DFT results

transition-state theory on r2SCAN+rVV10 predicts that bis(ethylcyclopentadienyl)ruthenium adsorbed on a full inhibitor layer of ethanol (bound by EtOH → C2H5O* + ½ H2; 5.4 per nm²) on clean (0001) facet of Co (simulation cell cross-section 1.47 nm²) (remark: not checked against measurements; with estimated vibrations) has a decadic logarithm of the molecular desorption rate constant in s⁻¹ at 150 °C of 12.0. detailed balance with unit sticking on r2SCAN+rVV10//rev-vdW-DF2 gives cyclo[CH(SiCl3)CHCHCHCH](ads) on NiSi2(111), Si-terminated (remark: the same calculation in rev-vdW-DF2 missed its lab check on binding energies) a log10(kd/s⁻¹) for desorption at 200 °C of 2.2, a log10(kd/s⁻¹) for desorption at 300 °C of 5.1 and a log10(kd/s⁻¹) for desorption at 400 °C of 7.2.